Calculations on orthorhombic iridium monosilicide (+1.5% uniaxial deformation along [010]) with DFT-PBEsol yield a computed band gap of 0.00 eV.
Calculations on Ca₂H₃Br (space group P3̄m1) (+1.6% strain along the [0001] axis, no transverse cell relaxation) with DFT-HSE06 yield a computed smallest direct gap of 2.890 eV, an energy relative to the unstrained cell of 0.860 meV/atom and a uniaxial stress, positive in tension of 1.294 GPa.
With DFT-r2SCAN, we obtain for Sc8Au6InSn (space group C2/m) a formation energy of -0.80 eV per atom.
Calculations on RuY₂LiO₆ (space group C2/m) with SevenNet-l3i5 (machine-learned potential) yield a volume of 11.9 Å³ per atom.
Calculations on Pb₃Ge₅ (space group R3m) with mBEEF yield a density of states within about 0.2 eV of the Fermi level of 0.347 states/eV per atom.
Calculations on ZrCuNaO₃ (space group Cmcm) with DFT-r2SCAN yield a hole mass (harmonic mean over directions) of 1.932 m_e.
Calculations on Ru2FeAl (space group Fm-3m) with DFT-PBEsol (remark: not the ground state) yield a density of states within about 0.2 eV of the Fermi level of 0.720 states/eV per atom, a mean Fermi velocity of 3.186 10⁵ m/s, a spin polarisation near the Fermi level of 57.17 %, a shear modulus (Hill average) of 125.5 GPa, a Young's modulus (Hill average) of 320.5 GPa and an elastic constant C11 of 357.3 GPa.
With LDA+SOC, we obtain for AuBe5-type Ni₅U (+1.5% (111) biaxial strain) a volume of 12.2 Å³ per atom.
Calculations on Mn₅VTa₄ (space group P4/mmm) (-1% (001) biaxial strain) with DFT-r2SCAN yield a volume of 13.4 Å³ per atom.
Calculations on chalcopyrite copper gallium ditelluride (space group I4̄2d) (+1% uniaxial deformation along [110]) with DFT-HSE06 yield a mean transverse strain of -0.264 %.
Calculations on Ge₆SiC (space group P3m1) (-2.4% (0001) biaxial strain) with DFT (LDA) yield a density of states within about 0.2 eV of the Fermi level of 0.091 states/eV per atom.
With DFT-r2SCAN, we obtain for Zr₄HgC₂Bi (space group P6̄m2) a volume of 18.4 Å³ per atom.